1. In7P4As2Sb (space group Cm): SevenNet-l3i5 (machine-learned potential) B$_{0}$ 50 GPa